reaction HfHCpCl* → HfCpCl* + H* on Hf/N-terminated HfN(100); rev-vdW-DF2; Hf-H distance in the transition state (breaking bond) 3.34 Å; magnitude of the transition state's imaginary frequency (rigid slab) 356 cm-1; net Bader charge on the adsorbate in the transition state -0.66 e; zero-point correction to the forward barrier -0.07 eV